Simulation summary

A Ta atom (bonded to 1 O at 1.90 Å and 5 N at 2.11 to 2.29 Å; in the electrode's outer plane) in a stack of a-Al2O3 between two TaN(001) contacts was studied in PBEsol ΔSCF on r2SCAN geometries (remark: atoms' shifts narrowly missed their lab check; one small model of the interface; the stack has a lower, rebuilt form), where its ΔE_B(Ta 4f) relative to TaF5 vapor (solid referred to the Fermi level, vapor to the vacuum level) equals -10.69 eV, its Ta 4f chemical shift from the mean binding energy in the electrode interior equals 0.65 eV, its Ta 4f XPS shift (initial-state part, referenced to the average peak position inside the electrode) equals 0.44 eV and its final-state (screening) contribution to the Ta 4f binding-energy shift, referenced to the electrode-interior average equals 0.21 eV.